First-principles data

[HSE06-D3(BJ) on r2SCAN+rVV10 geometries] single He atom on a pristine freestanding 1H-MoSe2 monolayer, translocation transition state: largest opposing on-site moment, absolute value inside the PAW augmentation sphere = 0.75 Bohr magnetons, max. local moment magnitude (PAW sphere) = 0.75 Bohr magnetons, calculated electronic bandgap at the Gamma point (periodic sheet, 81 atoms) = 1.42 eV
[RPBE-D3(0) on r2SCAN+rVV10 geometries] single C atom on free-standing 1L h-BN with a 5-7-7-5 Stone–Wales defect, deposited from above, landing site, relaxed defect's faces inequivalent (one called upper) (remark: bonds of the sheet break open; the atom heals the defect): largest opposing on-site moment, absolute value inside the PAW augmentation sphere = 0.11 Bohr magnetons, max. local moment magnitude (PAW sphere) = 0.22 Bohr magnetons
[HSE06-D3(BJ) on r2SCAN+rVV10 geometries] free-standing monolayer 1H-MoS2 with a hole of one ring (three Mo and three S columns), in a 72-atom periodic cell of the sheet: largest opposing on-site moment, absolute value inside the PAW augmentation sphere = 0.56 Bohr magnetons, max. local moment magnitude (PAW sphere) = 0.58 Bohr magnetons, calculated gap between the filled and empty levels at Γ = 0.88 eV
[RPBE-D3(0) on r2SCAN+rVV10 geometries] one O atom on free-standing graphene with a C6-ring vacancy, at its landing site: largest opposing on-site moment, absolute value inside the PAW augmentation sphere = 0.52 Bohr magnetons, max. local moment magnitude (PAW sphere) = 0.52 Bohr magnetons